{"compound": "Ru₂Pt", "space_group": "#164", "method": "r²SCAN", "volumetric mass density [g/cm^3]": 15.53, "E_coh [eV/atom]": 6.04, "Fermi-level density of states [per eV per atom]": 1.143}
{"compound": "Ta₁₅NbW₁₆O₈₇Te", "space_group": "#8", "method": "r²SCAN+rVV10", "volumetric mass density [g/cm^3]": 6.44, "formation energy with respect to competing phases [meV atom⁻¹]": 76, "E_coh [eV/atom]": 6.88}
{"compound": "MoTc₂B", "space_group": "#63", "method": "r²SCAN", "volumetric mass density [g/cm^3]": 10.18, "formation energy with respect to competing phases [meV atom⁻¹]": -35, "E_coh [eV/atom]": 6.41, "Fermi-level density of states [per eV per atom]": 0.51}
{"compound": "V3Mn5Si16", "space_group": "P222", "method": "r²SCAN", "volumetric mass density [g/cm^3]": 5.19, "E_coh [eV/atom]": 4.61, "Fermi-level density of states [per eV per atom]": 0.201}
{"compound": "HfZr₂N₂S", "space_group": "#194", "method": "r²SCAN", "volumetric mass density [g/cm^3]": 8.53, "E_coh [eV/atom]": 6.88, "Fermi-level density of states [per eV per atom]": 0.215}
{"compound": "CrSi2-type niobium digermanide", "method": "r²SCAN+rVV10", "volumetric mass density [g/cm^3]": 8.22, "formation energy with respect to competing phases [meV atom⁻¹]": -60, "E_coh [eV/atom]": 5.33, "Fermi-level density of states [per eV per atom]": 0.47, "experiment": "density 8.295 g/cm³ (CrSi2 type, X-ray density)"}
{"compound": "K₃NaNi₄Si₄O₁₄", "space_group": "#149", "method": "r²SCAN+U", "volumetric mass density [g/cm^3]": 4.12, "formation energy with respect to competing phases [meV atom⁻¹]": 39}
{"compound": "LaCu₄Ga", "space_group": "#65", "method": "r²SCAN", "volumetric mass density [g/cm^3]": 7.95, "formation energy with respect to competing phases [meV atom⁻¹]": 8, "E_coh [eV/atom]": 4.00, "Fermi-level density of states [per eV per atom]": 0.49}
{"compound": "niobium monophosphide", "space_group": "#194", "method": "r²SCAN", "volumetric mass density [g/cm^3]": 6.36, "formation energy with respect to competing phases [meV atom⁻¹]": 371, "E_coh [eV/atom]": 5.64, "Fermi-level density of states [per eV per atom]": 0.64, "experiment": "NbP (tetragonal, I41md): density 6.5 g/cm³ (298 K)"}
{"compound": "Y₄Ir₃TaO₁₄", "space_group": "#166", "method": "r²SCAN", "volumetric mass density [g/cm^3]": 8.36, "formation energy with respect to competing phases [meV atom⁻¹]": 34, "E_coh [eV/atom]": 6.52}
{"compound": "Sc₅Te₈", "space_group": "#12", "method": "r²SCAN+rVV10", "volumetric mass density [g/cm^3]": 5.28, "formation energy with respect to competing phases [meV atom⁻¹]": 29, "E_coh [eV/atom]": 4.52, "Fermi-level density of states [per eV per atom]": 0.28}
{"compound": "Zn2TaN3", "space_group": "Cmc21", "method": "r²SCAN+rVV10", "volumetric mass density [g/cm^3]": 7.85, "formation energy with respect to competing phases [meV atom⁻¹]": -100, "E_coh [eV/atom]": 5.07}
{"compound": "LuSb3O9", "space_group": "P21/m", "method": "r²SCAN", "volumetric mass density [g/cm^3]": 7.28, "formation energy with respect to competing phases [meV atom⁻¹]": -11, "E_coh [eV/atom]": 4.86}
{"compound": "Hf₂Zr₃Ge₅", "space_group": "#166", "method": "PBEsol", "volumetric mass density [g/cm^3]": 8.41, "formation energy with respect to competing phases [meV atom⁻¹]": 98, "Fermi-level density of states [per eV per atom]": 0.22}
{"compound": "SrCa(O₂)₂", "space_group": "#5", "method": "r²SCAN+rVV10", "volumetric mass density [g/cm^3]": 3.89, "formation energy with respect to competing phases [meV atom⁻¹]": 21, "E_coh [eV/atom]": 4.75}
{"compound": "Li3TlF6", "space_group": "P21/c", "method": "r²SCAN+rVV10", "volumetric mass density [g/cm^3]": 5.23, "formation energy with respect to competing phases [meV atom⁻¹]": 67, "E_coh [eV/atom]": 3.95}
{"compound": "CsCo₄O₈", "space_group": "#194", "method": "r²SCAN", "volumetric mass density [g/cm^3]": 4.28, "formation energy with respect to competing phases [meV atom⁻¹]": 11, "E_coh [eV/atom]": 4.56, "Fermi-level density of states [per eV per atom]": 0.32}
{"compound": "Ni3Ge5Si", "space_group": "P3m1", "method": "r²SCAN", "volumetric mass density [g/cm^3]": 7.02, "formation energy with respect to competing phases [meV atom⁻¹]": 98, "E_coh [eV/atom]": 4.36, "Fermi-level density of states [per eV per atom]": 0.33}
{"compound": "K₅(CN₂)₂Br", "space_group": "#139", "method": "r²SCAN+rVV10", "volumetric mass density [g/cm^3]": 2.51, "formation energy with respect to competing phases [meV atom⁻¹]": 22, "E_coh [eV/atom]": 4.23}
{"compound": "AuGaTe₂", "space_group": "#122", "method": "r²SCAN+rVV10", "volumetric mass density [g/cm^3]": 7.30, "formation energy with respect to competing phases [meV atom⁻¹]": 32, "E_coh [eV/atom]": 3.16}
{"compound": "Ag2MnCrSe4", "space_group": "R3m", "method": "r²SCAN+rVV10", "volumetric mass density [g/cm^3]": 6.28, "formation energy with respect to competing phases [meV atom⁻¹]": 37, "E_coh [eV/atom]": 3.57, "Fermi-level density of states [per eV per atom]": 0.31}
{"compound": "NbOsSb", "space_group": "#62", "method": "r²SCAN", "volumetric mass density [g/cm^3]": 12.37, "formation energy with respect to competing phases [meV atom⁻¹]": 461, "E_coh [eV/atom]": 5.63, "Fermi-level density of states [per eV per atom]": 0.39}
{"compound": "Mg5RhPd5Pb", "space_group": "P4/nmm", "method": "r²SCAN", "volumetric mass density [g/cm^3]": 8.22, "formation energy with respect to competing phases [meV atom⁻¹]": 47, "E_coh [eV/atom]": 3.69, "Fermi-level density of states [per eV per atom]": 0.49}
{"compound": "Li6Bi7Te14", "space_group": "P2/m", "method": "r²SCAN+rVV10", "volumetric mass density [g/cm^3]": 6.75, "formation energy with respect to competing phases [meV atom⁻¹]": 21, "E_coh [eV/atom]": 2.86}